Calculated properties

At the MGGAC level, Ca2HfNb3Ir4 (C222) shows an electronic density of states near the Fermi level (within about 0.2 eV) of 0.370 states/eV per atom.
At the LDA level, PdCuAsO (P4/nmm, No. 129) shows an electronic density of states near the Fermi level (within about 0.2 eV) of 0.523 states/eV per atom.
According to r²SCAN, La2Au6In (Fm-3m) (on the lattice of Sr2Au6In) (remark: doubtful) has an electronic density of states near the Fermi level (within about 0.2 eV) of 0.520 states/eV per atom.
At the AM05 level, intermetallic TaIr$_{2}$Al$_{5}$ (I4/mmm, No. 139) (fixed TaCo$_{2}$Al$_{5}$ cell) shows an electronic density of states near the Fermi level (within about 0.2 eV) of 0.141 states/eV per atom.